{"compound": "hexagonal TaSi₂", "method": "DFT (r2SCAN)", "density [g/cm³]": 9.11, "energy above competing phases [meV/atom]": -104, "cohesive energy [eV/atom]": 6.22, "states at Fermi level [per eV per atom]": 0.31, "experimental value": "density 9.08 g/cm³"}